First-principles data

Q: What does r2SCAN+rVV10 give for trigonal ordered TiS0.4Se1.2Te0.4 (P3m1, #156) ((0001) in-plane biaxial strain of +2%, no out-of-plane cell relaxation)?
A: The mean distance to the nearest neighbour is 2.558 Å, the shortest distance from Se to its first shell of neighbours is 2.525 Å and the longest distance from Se to its first shell of neighbours is 2.596 Å.